DFT results

| Crystal | Space group | System | Method | Remark | ω_max(Γ) [cm⁻¹] |
|---|---|---|---|---|---|
| tetragonal Sr2TiRuO6 | I4/m, #87 | pressure: 20 GPa | SevenNet-l3i5 (machine-learned potential) | without LO-TO splitting | 874 |
| In4AlN5 | I-4m2 | - | GGA-PBEsol | without LO-TO splitting | 637 |
| rhombohedral Au5Sn | R32, #155 | - | LDA | without LO-TO splitting | 167 |
| LaNi3Cu2 | P6/mmm | +2.4% biaxial strain in the (0001) plane, other dimensions held | GGA-PBEsol | without LO-TO splitting | 283 |